With r2SCAN+rVV10, we obtain for PrHoSe3 (Cmcm) (remark: 4f levels left out) a calculated lowest direct bandgap of 1.16 eV.
Calculations on Rb3MoF6 (P21/c) with hybrid DFT (HSE06) yield a calculated lowest direct bandgap of 3.97 eV.
With r2SCAN+U, we obtain for PdCrF6 (R-3) a calculated lowest direct bandgap of 0.87 eV.
Calculations on CrGe2F6 (C2/c) with r2SCAN+U+rVV10 yield a calculated lowest direct bandgap of 1.97 eV.